Simulation summary

r²SCAN run on Mo4UNa4O16(301) surface (I4_1/a) (remark: perhaps lowered by a distortion) finished: γ_surf = 0.47 J m-2
r2SCAN+rVV10 run on ordered MgTe0.75S0.25 (Pmm2), He_i finished: He–host binding energy for a single guest atom = -0.35 eV, excess volume of the cell with one added He atom over the pristine cell = 3.7 Å^3, M_tot(host cell + one He atom) − M_tot(host cell) = 0.00 μ_B
HSE06 run on SnGa4C4 (P6_3mc) finished: theoretical bandgap energy = 1.36 eV
r²SCAN run on Ga12CoY4 (Im-3m), B_i (remark: with the framework broken) finished: B–host binding energy for a single guest atom = -1.45 eV
r²SCAN run on Be3K4O5 (C2/c), neutral Vac_O finished: vacancy-induced change in total magnetic moment = 0.00 μ_B
RPBE run on CsCl-type RhIn (Pm-3m), (110) surface, slab: large finished: hydrogen adsorption energy calculated with the RPBE functional = -0.24 eV, sulfur adsorption energy calculated with the RPBE functional = -0.851 eV, DFT-RPBE ΔΔE_ads(H − S) = 0.61 eV
r²SCAN run on Au3La (P6_3/mmc) finished: magnetic moment per atom = 0.00 μB/atom
r2SCAN+rVV10 run on TiCd4Ag8Si3Te8Se8 (C2) finished: formation energy from the elements = -0.34 eV per atom